{"compound": "B2 IrAl", "system": "(110) face, 10.5 Å thick", "method": "WC", "average DOS within approximately ±0.2 eV of the Fermi level [states/eV per atom]": 0.349}
{"compound": "Pb-Sn-Bi compound PbSnBi2", "space_group": "P3m1, No. 156", "method": "PBE", "average DOS within approximately ±0.2 eV of the Fermi level [states/eV per atom]": 0.291}
{"compound": "B27 titanium monosilicide", "system": "(010) face, 5.4 Å thick", "method": "LDA", "average DOS within approximately ±0.2 eV of the Fermi level [states/eV per atom]": 0.623}
{"compound": "Cu-Sn compound Cu3Sn", "space_group": "Pmmn, No. 59", "system": "(100) face, 4.3 Å thick", "method": "PBEsol", "average DOS within approximately ±0.2 eV of the Fermi level [states/eV per atom]": 0.498}
{"compound": "tin ditelluride", "space_group": "Pa-3, No. 205", "system": "(001) face, 3.7 Å thick", "method": "LDA", "average DOS within approximately ±0.2 eV of the Fermi level [states/eV per atom]": 0.117}
{"compound": "Hf-Ir compound HfIr3", "system": "(111) surface slab, around 9 angstroms thick, outermost hafnium swapped out for tantalum", "method": "PBE", "average DOS within approximately ±0.2 eV of the Fermi level [states/eV per atom]": 1.028}
{"compound": "Ni4GeSi", "space_group": "Pmn21, No. 31", "system": "(010) face, 5.0 Å thick", "method": "PBEsol", "average DOS within approximately ±0.2 eV of the Fermi level [states/eV per atom]": 0.758}
{"compound": "Ni", "space_group": "Fm-3m", "system": "(001) surface, 3.5 Å film", "method": "PBE", "average DOS within approximately ±0.2 eV of the Fermi level [states/eV per atom]": 1.717, "spin polarization near the Fermi level [%]": -78.13, "largest on-site spin moment [μ_B]": 0.707}
{"compound": "vanadium molybdenum nitride VMoN2", "space_group": "P-6m2, No. 187", "system": "(11-20) face, 5.6 Å thick", "method": "r2SCAN", "average DOS within approximately ±0.2 eV of the Fermi level [states/eV per atom]": 0.588}
{"compound": "La-Au-Al compound LaAuAl3", "space_group": "I4mm, No. 107", "method": "PBEsol", "average DOS within approximately ±0.2 eV of the Fermi level [states/eV per atom]": 0.256}
{"compound": "sodium iron arsenide", "space_group": "P4/nmm, No. 129", "system": "(100) face, 7.7 Å thick", "method": "PBEsol", "remark": "doubtful", "average DOS within approximately ±0.2 eV of the Fermi level [states/eV per atom]": 1.202}
{"compound": "Nb-Cu compound NbCu", "space_group": "P63/mmc, No. 194", "system": "(11-20) face, 6.0 Å thick", "method": "PBEsol", "average DOS within approximately ±0.2 eV of the Fermi level [states/eV per atom]": 1.091}